Computed values

Ag2LiAsSe4 [I-4] / HSEsol / calculated band gap 1.37 eV
monoclinic YScGe2O7 [C2, monoclinic] / DFT (PBEsol) / mean electron mass 0.47 electron masses
orthorhombic IrAlS [Pmn21, orthorhombic] / MACE-MPA-0 (machine-learned potential) / volume 16.5 Å³ per atom
tetragonal RuRh2Al3 [P4/mmm, tetragonal] / PET-OMat-S (machine-learned potential) (remark: without LO-TO splitting) / top optical phonon 372 cm⁻¹
hexagonal NaGeSb [P63mc, hexagonal], -1% (0001) biaxial strain / r2SCAN meta-GGA / strain normal to the (0001) plane 0.697 %
tetragonal NbTiZnIn [P4mm, tetragonal] / r2SCAN meta-GGA (remark: doubtful) / Drude plasma energy (along c) 1.902 eV
tetragonal ZrTi2B2 [I4/mmm, tetragonal] / SevenNet-0 (machine-learned potential) / energy of formation -0.52 eV per atom
In2NAs [P3m1], -3% biaxial strain in the (10-10) plane / DFT (PBEsol) / calculated band gap 0.00 eV